compound, symmetry, system, method, remark, result
InAlP2, "P-4m2, no. 115", In-site Cu, r2SCAN with HSE06 band edges + a polaron self-interaction correction, less sure for a partly filled d or f shell; this method missed its lab check, double acceptor level (2−/1−) above E_v 1.23 eV; double acceptor level (2−/1−) below E_c 1.04 eV
amorphous La2Si2O7 with one added Mo atom, -, "ground-state site in each structural model, averaged over models", DD-PBE0 on r2SCAN geometries, not checked against measurements; a learned potential made the glass, transition level (3+/4+) above E_v 4.33 eV; triple donor level (2+/3+) above E_v 4.75 eV; transition level (0/2+) above E_v 5.14 eV